First-principles data

HSE06 predicts that a platinum atom occupying a silicon lattice site in 3C-SiC (3C polytype, charge -1, spin 3/2, about Td symmetry, nucleus: C with 3 Si at 1.85 Å and 1 Pt at 2.07 Å, 2.07 Å from the atom with the most spin, mean of 4 alike) has a ¹³C hyperfine tensor eigenvalue with the smallest absolute value of 1.41 MHz, an intermediate-magnitude principal value of the ¹³C hyperfine tensor of 1.41 MHz, a largest-magnitude principal value of the ¹³C hyperfine tensor of 20.6 MHz and a part of the ¹³C hyperfine constant a_iso due to core-electron spin polarization of -9.18 MHz. HSE06 gives Mg on C's site next to a vacancy of C in C (space group Fd-3m) (charge -1, spin 3/2, about C2h symmetry, nucleus: C with 4 C at 1.54 to 1.55 Å, 2.42 Å from the atom with the most spin, mean of 4 alike) (remark: the ground state is unsure) a ¹³C hyperfine tensor eigenvalue with the smallest absolute value of 6.51 MHz, an intermediate-magnitude principal value of the ¹³C hyperfine tensor of 6.54 MHz, a largest-magnitude principal value of the ¹³C hyperfine tensor of 10.8 MHz and a part of the ¹³C hyperfine constant a_iso due to core-electron spin polarization of -1.29 MHz. HSE06 gives a complex of a silicon atom occupying a zirconium lattice site and a carbon atom occupying an oxygen lattice site in monoclinic ZrO₂ (charge +1, spin 1/2, on the O site with 4 Zr at a mean 2.21 Å, about C1 symmetry, nucleus: C with 1 O at 1.43 Å, 1 Si at 1.86 Å and 2 Zr at 2.38 to 2.79 Å, part of the defect and with the most spin) (remark: this charge is never the stable one) a ¹³C hyperfine tensor eigenvalue with the smallest absolute value of 30.8 MHz, an intermediate-magnitude principal value of the ¹³C hyperfine tensor of 36.1 MHz, a largest-magnitude principal value of the ¹³C hyperfine tensor of 236 MHz and a part of the ¹³C hyperfine constant a_iso due to core-electron spin polarization of -78.0 MHz. HSE06 predicts that C on Si's site next to Hf on Si's site in β-Si3N4 (space group P63/m) (charge -1, spin 1/2, about Cs symmetry, nucleus: C with 3 N at 1.38 to 1.46 Å, part of the defect and with the most spin) has a ¹³C hyperfine tensor eigenvalue with the smallest absolute value of 65.8 MHz, an intermediate-magnitude principal value of the ¹³C hyperfine tensor of 67.3 MHz, a largest-magnitude principal value of the ¹³C hyperfine tensor of 289 MHz and a part of the ¹³C hyperfine constant a_iso due to core-electron spin polarization of -89.1 MHz. HSE06 gives a complex of an yttrium atom occupying a hafnium lattice site and a carbon atom occupying an oxygen lattice site in HfZrO₄ (space group Pc, monoclinic) (polar orthorhombic phase, Hf and Zr in alternate (001) planes, charge 0, spin 1/2, on the O site with 2 Hf and 2 Zr at a mean 2.19 Å, about C1 symmetry, nucleus: C with 1 O at 1.43 Å, 2 Zr at 2.22 to 2.25 Å, 1 Hf at 2.41 Å and 1 Y at 2.61 Å, part of the defect and with the most spin) (remark: this charge is never the stable one) a ¹³C hyperfine tensor eigenvalue with the smallest absolute value of -1.07 MHz, an intermediate-magnitude principal value of the ¹³C hyperfine tensor of -6.83 MHz, a largest-magnitude principal value of the ¹³C hyperfine tensor of 187 MHz and a part of the ¹³C hyperfine constant a_iso due to core-electron spin polarization of -73.7 MHz. HSE06 predicts that a complex of a calcium atom occupying an aluminum lattice site and a carbon atom occupying a nitrogen lattice site in wurtzite AlN (charge -1, spin 1/2, about C3v symmetry, nucleus: C with 3 Al at 1.92 Å and 1 Ca at 2.25 Å, part of the defect and with the most spin) has a ¹³C hyperfine tensor eigenvalue with the smallest absolute value of -21.4 MHz, an intermediate-magnitude principal value of the ¹³C hyperfine tensor of -21.4 MHz, a largest-magnitude principal value of the ¹³C hyperfine tensor of 167 MHz and a part of the ¹³C hyperfine constant a_iso due to core-electron spin polarization of -70.9 MHz.